Compound, System, Method, Remark, Result
substitutional Ru on Al sites at the Σ27 (1 -4 1)/(-11 -4 5) asymmetric grain boundary (35.4°) of CsCl-type RuAl, "1.77 antisite defects per nm², lowest-energy structure found", PBEsol, not checked against measurements, mean segregation energy per antisite atom (segregated state minus substitutional state in bulk RuAl) -0.86 eV
Al substituting for Ru at the metastable form of the coincidence interface of RuAl(110) with O-terminated α-quartz SiO2(0001), "antisite in place of Ru, 2.6 Å away from the interface plane, areal density one antisite per 1.26 nm², 10:6 cell matching, rotation angle 0°, SiO2 in-plane strains of 1.1% and -1%", r²SCAN, "not checked against measurements; an idealized interface, with no sites tried inside the SiO2; the partner has distorted; the clean interface may be only metastable; may not be fully relaxed; the host has moments that may be an artifact; the interface was relaxed in a higher electronic state", segregation energy from substitutional solution in the RuAl bulk (negative when the solute is bound) -2.06 eV